| formula | symmetry | method | result |
|---|---|---|---|
| GaCoHf4 | P4/mcc | DFT-r2SCAN | ρ 12.40 g/cm3; formation energy ΔEcp relative to the most competing phases 51 meV/atom; energy of cohesion 5.82 eV atom⁻¹; Fermi-level density of states 1.20 per eV per atom |
| YbBr2 | Pnnm | DFT-r2SCAN | ρ 5.61 g/cm3; formation energy ΔEcp relative to the most competing phases 16 meV/atom; energy of cohesion 3.74 eV atom⁻¹ |
| Mg3SeS2 | Immm | r²SCAN+rVV10 | ρ 3.25 g/cm3; formation energy ΔEcp relative to the most competing phases 11 meV/atom; energy of cohesion 4.00 eV atom⁻¹ |
| SbAs3Se6 | P-1 | vdW-DF-cx | ρ 5.46 g/cm3; formation energy ΔEcp relative to the most competing phases 36 meV/atom |
| Bi4Mg5Ba | P-3m1 | DFT-r2SCAN | ρ 5.85 g/cm3; formation energy ΔEcp relative to the most competing phases 11 meV/atom; energy of cohesion 2.52 eV atom⁻¹ |
| Co2Zr4N | Fd-3m | DFT-PBEsol | ρ 7.61 g/cm3; formation energy ΔEcp relative to the most competing phases 25 meV/atom; Fermi-level density of states 1.06 per eV per atom |
| OsMg2Y3 | P4/mmm | DFT-r2SCAN | ρ 5.52 g/cm3; formation energy ΔEcp relative to the most competing phases 18 meV/atom; energy of cohesion 4.15 eV atom⁻¹; Fermi-level density of states 0.46 per eV per atom |
| HfMgN2 | Pnma | DFT-r2SCAN | ρ 8.81 g/cm3; formation energy ΔEcp relative to the most competing phases 255 meV/atom; energy of cohesion 5.84 eV atom⁻¹ |
| Zr2HfSb4 | I-42d | r²SCAN+rVV10 | ρ 8.52 g/cm3; formation energy ΔEcp relative to the most competing phases 173 meV/atom; energy of cohesion 4.80 eV atom⁻¹; Fermi-level density of states 0.19 per eV per atom |
| SnCdAg2Te4 | I-42m | DFT-r2SCAN | ρ 5.85 g/cm3; formation energy ΔEcp relative to the most competing phases -4 meV/atom; energy of cohesion 2.66 eV atom⁻¹ |
| AlCu3Ca2Ge4 | P-4m2 | DFT-r2SCAN | ρ 5.54 g/cm3; formation energy ΔEcp relative to the most competing phases 10 meV/atom; energy of cohesion 3.92 eV atom⁻¹; Fermi-level density of states 0.22 per eV per atom |
| CrSr3Se5 | P6_3/mcm | DFT-r2SCAN | ρ 5.21 g/cm3; formation energy ΔEcp relative to the most competing phases 97 meV/atom; energy of cohesion 4.11 eV atom⁻¹; Fermi-level density of states 0.06 per eV per atom |